Simulation summary

Calculations on PtGeO<sub>3</sub> [P-1, No. 2] with r2SCAN yield a net spin moment of 0.0 μ_B/atom. Calculations on the (0 1 1) face of CoSi (cobalt monosilicide) [Pnma, No. 62] with r2SCAN yield an ionisation energy of 4.7 eV. Calculations on MgFeO<sub>2</sub> [Fddd, No. 70] with r²SCAN+U yield a net spin moment of 0.0 μ_B/atom. With r²SCAN+U+rVV10, we obtain for Rb7Mn2I11 [P1] a ΔH<sub>f</sub> of -1.4 eV/atom. With r2SCAN, we obtain for LiLaO<sub>2</sub> [P4/mmm, No. 123] a net spin moment of 0.0 μ_B/atom. With r²SCAN+U, we obtain for Ba<sub>3</sub>Ni<sub>2</sub>O<sub>5</sub> [C2, No. 5] a theoretical density of 5.73 g cm⁻³ and an energy relative to competing phases of 96 meV per atom. Calculations on a (2 1 0)-oriented full-Heusler Fe<sub>2</sub>TaAl surface [Fm-3m, No. 225] (spin-restricted) with r2SCAN yield a surface energy γ of 3.6 J/m². With r2SCAN, we obtain for ZrReO<sub>4</sub> [I4<sub>1</sub>md, No. 109] an atomic volume of 12 Å3/atom. With r²SCAN+rVV10, we obtain for Lu<sub>2</sub>Bi<sub>3</sub> [P4/nmm, No. 129] a ΔH<sub>f</sub> of -0.6 eV/atom. Calculations on FeVO3 [P21/c] with r²SCAN+U yield an incompressibility of 220 GPa. With r2SCAN, we obtain for a (1 1 1)-oriented MnIrSi surface [Pnma, No. 62] a WF of 4.5 eV. Calculations on CuFeGaRhO5 [P3m1] with r²SCAN+U+rVV10 yield an incompressibility of 198 GPa. With r2SCAN, we obtain for MgScGaHfO6 [R3] (no spin) a calculated electronic band gap of 5.2 eV. Calculations on the (001) surface of AlTaO4 [Pbcn] with r2SCAN yield an ionisation energy of 8.1 eV. Calculations on a (0 0 1)-oriented BiGaO<sub>3</sub> surface [Pmc2<sub>1</sub>, No. 26] with r2SCAN (remark: may be polar) yield a surface energy γ of 1.0 J/m². With r2SCAN, we obtain for TiV<sub>2</sub>C [P4/nmm, No. 129] an incompressibility of 188 GPa. With r2SCAN, we obtain for Ba2Cu2Se3 [P21/m] a calculated minimum vertical gap between the valence and conduction bands of 0.69 eV. Calculations on ZnBe3WN4 [R3m] with r2SCAN yield a theoretical density of 7.26 g cm⁻³, an energy relative to competing phases of 85 meV per atom and a cohesive energy (E<sub>coh</sub>) of 5.26 eV/atom. Calculations on BaCeN<sub>2</sub> [P6<sub>3</sub>/mmc, No. 194] with DD-r²SCANH with spin-orbit coupling yield a minimum direct energy gap less the fundamental gap with the dielectric-dependent hybrid DD-r²SCANH of 0.16 eV. With r²SCAN+rVV10, we obtain for P<sub>4</sub>S<sub>10</sub> (phosphorus pentasulfide) [P6<sub>3</sub>mc, No. 186] a ΔH<sub>f</sub> of -0.2 eV/atom. In the lab, P4S10 (P-1) shows a formation enthalpy of -309.2 kJ/mol (298 K). With r2SCAN, we obtain for In<sub>2</sub>HfO<sub>5</sub> [P2<sub>1</sub>/c, No. 14] an atomic volume of 13 Å3/atom. Calculations on the (110) surface of RuCuZn2 [Cmcm] with r2SCAN yield a WF of 4.7 eV. With G0W0@r²SCAN, we obtain for Cs<sub>2</sub>NaInBi<sub>2</sub> [Ibam, No. 72] (start: r²SCAN) a smallest vertical quasi-particle gap at the G₀W₀ level with an r²SCAN reference of 1.01 eV and an energy difference between the lowest direct and fundamental quasiparticle gaps (G₀W₀, r²SCAN starting point) of 0.07 eV. Calculations on Mg2NiP2 [Pnma] with r²SCAN+rVV10 yield a theoretical density of 3.63 g cm⁻³, an energy relative to competing phases of 226 meV per atom, a cohesive energy (E<sub>coh</sub>) of 3.62 eV/atom and an electronic density of states at the Fermi level N(E<sub>F</sub>) of 0.35 per eV per atom.